Simulation summary

| Crystal | Functional | Remark | Defect formation energy [eV] |
|---|---|---|---|
| threefold oxygen vacancy next to the dopant in Ti-doped HfO2 at Δμ(O) = −4.5 eV | Our DFT code (r²SCAN, Freysoldt) | Fermi level 2 eV below the conduction edge | 1.51 |
| threefold-coordinated F next to Ge in ZrO2 at Δμ(O) = −3 eV | VASP (PBEsol, Makov-Payne) | Fermi level 2 eV below the conduction edge | -0.223 |